First-principles data

When an O atom (neighbours Ga at 1.86 Å (which has 4 O), Zn at 2.01 Å (4 O), Zn at 2.01 Å (4 O), Zn at 2.18 Å (4 O); 2.73 Å from the defect) at an O vacancy (charge +2; the missing O was bonded to 4 Zn; nearest metals Zn at 2.1 Å, Zn at 2.4 Å, Zn at 2.5 Å, Zn at 2.9 Å and Ga at 3.0 Å) in a-GaZnO (Ga:Zn = 1:2) is calculated with LAK with a full core hole on r2SCAN geometries (remark: such values missed their lab check; a learned potential made the glass; includes a lasting rearrangement of the glass), the O K-edge absorption onset shift relative to the same atom without the defect is -0.60 eV and the centre-of-gravity shift of the O K-edge absorption spectrum with respect to the same atom in the defect-free cell is -0.07 eV.
When the band of the skeletal bend at C bonded to O and Ru (mixed with the skeletal bend at Ru bonded to seven C and O; the 3rd highest in wavenumber of 3 such; one mode per cell) at the reacting site after the step O-H* + RuCpEt(CO)2 → O-Ru(C5H5)(CO)2* + C2H6 on α-cristobalite SiO2(101) with 4.9 single silanols per nm² (1.6 nm² cell) is calculated with rev-vdW-DF2 (remark: not checked against measurements; the product may have lower forms), the surface-normal component of the infrared intensity per cell is 4.9 km/mol.